Q: What does r2SCAN+rVV10 give for a 4-atom Mg cluster on Ru(0001), with a full layer of H in fcc hollows (lowest heaped or upright form)?
A: The minimum Mg–Mg distance within the cluster is 2.91 Å, the shortest distance to a surface H atom is 2.02 Å, the qB(cluster) is 3.06 e, the sum of the Hirshfeld spin moments of the cluster atoms is 1.4 μB and the E_adh, frozen free-cluster reference (positive = bound) is 4.65 eV.

Q: What does r2SCAN+rVV10 give for a 3-atom Mg cluster adsorbed on H-passivated Si(100)-2×1, one H bonded to every dimer atom (lowest heaped or upright form)?
A: The minimum Mg–Mg distance within the cluster is 3.10 Å, the shortest distance to a surface H atom is 2.83 Å, the qB(cluster) is 1.19 e, the sum of the Hirshfeld spin moments of the cluster atoms is 0.0 μB and the E_adh, frozen free-cluster reference (positive = bound) is 1.00 eV.

Q: What does DFT-PBEsol give for a supported Mg_3 cluster on bare RuO2(110) (lowest flat-lying form) (remark: the slab's magnetism may be an artefact)?
A: The minimum Mg–Mg distance within the cluster is 3.16 Å, the shortest distance to a surface O atom is 2.00 Å, the sum of the Hirshfeld spin moments of the cluster atoms is 0.0 μB and the E_adh, frozen free-cluster reference (positive = bound) is 8.70 eV.

Q: What does DFT-PBEsol give for 2-atom magnesium cluster on the (111) surface of rhodium (lowest flat-lying form)?
A: The minimum Mg–Mg distance within the cluster is 3.33 Å, the shortest distance to a surface Rh atom is 2.57 Å, the qB(cluster) is 2.36 e, the sum of the Hirshfeld spin moments of the cluster atoms is 0.0 μB and the E_adh, frozen free-cluster reference (positive = bound) is 5.20 eV.